At the DD-r²SCANH with spin-orbit coupling level, N2SrTh (space group No. 166) shows a theoretical band gap of 1.80 eV.